DFT results

rigid-ion Morse (force field) gives Ba$_2$ZrTiO$_6$ (space group P4/mmm) (superlattice period 1 + 1) a volume per atom of 14 Å³/atom.
DFT-r2SCAN predicts that Ti$_3$MoCu$_2$ (space group P4/mmm) has a volume per atom of 15 Å³/atom.
MACE-MPA-0 (machine-learned potential) gives BaSrCaMgCd$_2$Sb$_2$As$_2$ (space group Cm) (superlattice period 2 + 2) a ΔE$_f$ of -0.8 eV atom⁻¹.
DFT-PBEsol predicts that Hf$_2$RuRh (space group P4/mmm) (superlattice period 2 + 2) has a D(E) averaged from about 0.4 eV below to about 0.4 eV above E$_F$ of 0.683 states/eV per atom.
SCAN gives SrGeO3 (space group Pm-3m) a reflectivity at 589 nm of 13.18 %, an index of refraction at 589 nm of 2.118, an extinction coefficient k at 589 nm of 0.191, an index of refraction at 193 nm of 2.273 and an extinction coefficient k at 193 nm of 0.208.
DFT-HSE06 gives α-cristobalite GeO2 (space group P41212) a directionally averaged hole effective mass (harmonic mean) of 2.844 m_e.
PET-MAD-S 1.6 (machine-learned potential) gives ordered NbAs$_{0.5}$P$_{0.5}$ (space group Cm) a shear modulus (VRH average) of 95.54 GPa, a Hill Young's modulus E$_H$ of 239.4 GPa, a ν$_{VRH}$ of 0.253, a v$_L$ (polycrystal) of 6.323 km/s, a transverse elastic wave velocity in the polycrystal of 3.636 km/s and a θ$_D$ from the mean sound velocity of 469.8 K.
optB88-vdW predicts that ZrNiGe (space group Pnma) (remark: doubtful: it includes the strain energy of another functional's geometry) has a ΔE$_f$ of -0.8 eV atom⁻¹.
optB86b-vdW predicts that Zr$_8$Cu$_2$AsP (space group P422) (superlattice period 1 + 1) (remark: doubtful: it includes the strain energy of another functional's geometry) has a ΔE$_f$ of -0.6 eV atom⁻¹.
DFT-r2SCAN predicts that Nb6InSn (space group P-4m2) (2 + 2 superlattice) has a volume per atom of 19 Å³/atom.
DFT-PBEsol gives InSn (space group P4/mmm) (superlattice period 3 + 3) a theoretical density of 7.438 g/cm^3, a mean nearest-neighbour (NN) spacing of 3.242 Å, a cell parameter a of 3.916 Å, a cell parameter along the c axis of 10.20 Å, an avg. distance from Sn to its 10 NNs of 3.270 Å and an avg. distance from In to its 10 NNs of 3.289 Å.
PBEsol+D3(BJ) predicts that B4SbAsP2 (space group Pm) (2 + 2 superlattice) (remark: doubtful: it includes the strain energy of another functional's geometry) has a ΔE$_f$ of -0.1 eV atom⁻¹.
DD-PBE0 gives BaPbTi$_2$O$_6$ (space group P4mm) (superlattice period 2 + 2) an absorption edge at α = 10 μm⁻¹ of 4.236 eV, a reflectivity at 589 nm of 17.67 %, an index of refraction at 589 nm of 2.451, an extinction coefficient k at 589 nm of 0.000, an index of refraction at 193 nm of 2.197 and an extinction coefficient k at 193 nm of 1.156.
PET-OMat-S (machine-learned potential) predicts that NbW5 (space group C2/m) has a ΔE$_f$ of 0.0 eV atom⁻¹.
DFT-PBEsol predicts that L21 Co$_2$FeAl has a net magnetic moment μ of 1.2 Bohr magnetons per atom. In experiments on it, the saturation moment per atom is 1.32 μB (L2_1, 4 K).
WC gives ScCoBC (space group Pmm2) (superlattice period 1 + 1) a computed energy band gap of 0.0 eV.
DFT-r2SCAN predicts that Ti$_6$NiPt (space group F4$_1$32) (superlattice period 2 + 2) has a D(E) averaged from about 0.4 eV below to about 0.4 eV above E$_F$ of 1.219 states/eV per atom.
SCAN predicts that HfTaMn$_2$ (space group P4/mmm) (remark: doubtful: it includes the strain energy of another functional's geometry) has a ΔE$_f$ of -0.2 eV atom⁻¹.
DFT-r2SCAN predicts that MgIrZn (space group Amm2) has a D(E) averaged from about 0.4 eV below to about 0.4 eV above E$_F$ of 0.267 states/eV per atom.
DFT-PBEsol predicts that Y$_4$PdPtAl$_2$ (space group Pmm2) (superlattice period 2 + 2) has a D(E) averaged from about 0.4 eV below to about 0.4 eV above E$_F$ of 0.919 states/eV per atom.
DFT-PBEsol gives MoCo$_3$Ni$_4$ (space group I4/mmm) a volume per atom of 11 Å³/atom.
SevenNet-0 (machine-learned potential) gives Mo2RhCo (space group Pmmn) a K$_0$ of 266 GPa.
DFT-PBEsol gives LaMn$_2$ (space group Fd$\bar{3}$m) (remark: not the ground state) a theoretical density of 8.271 g/cm^3, a mean nearest-neighbour (NN) spacing of 2.754 Å, a cell parameter a of 7.365 Å and an avg. distance from La to its 16 NNs of 3.087 Å.
DFT-HSE06 gives YLuCr$_2$O$_8$ (space group Pmma) (superlattice period 2 + 2) a net magnetic moment μ of 0.2 Bohr magnetons per atom.
DFT-r2SCAN gives La$_2$Y$_2$GePTe$_2$ (space group Cmm2) (superlattice period 2 + 2) an avg. distance from Y to its 6 NNs of 3.040 Å.
DFT-r2SCAN predicts that Cs2MoBr6 (space group P-3m1) has a net magnetic moment μ of 0.2 Bohr magnetons per atom.
DFT-r2SCAN gives Mo$_3$Mg (space group Pm$\bar{3}$n) a cell parameter a of 5.015 Å, a theoretical density of 8.217 g/cm^3, a mean nearest-neighbour (NN) spacing of 2.582 Å and an avg. distance from Mg to its 12 NNs of 2.804 Å.
vdW-DF-cx predicts that Sc$_2$Pt$_2$Pd$_2$ZnCd (space group P$\bar{4}$m2) (superlattice period 1 + 1) (remark: doubtful: it includes the strain energy of another functional's geometry) has a ΔE$_f$ of -0.9 eV atom⁻¹.
r2SCAN+SOC gives Hf$_2$GaC (space group R$\bar{3}$m) a D(E) averaged from about 0.4 eV below to about 0.4 eV above E$_F$ of 0.270 states/eV per atom.
HSE03 gives MoPd$_2$ (space group I4/mmm) a computed energy band gap of 0.0 eV.
optPBE-vdW predicts that BaSrAu$_2$As$_2$ (space group P$\bar{3}$m1) (superlattice period 1 + 1) has a reflectivity at 589 nm of 49.82 %, an index of refraction at 589 nm of 4.160, an extinction coefficient k at 589 nm of 2.556, an index of refraction at 193 nm of 1.617 and an extinction coefficient k at 193 nm of 1.679.
DFT-PBEsol gives Ta$_6$FeRu (space group Amm2) (superlattice period 1 + 1) a K$_0$ of 234 GPa.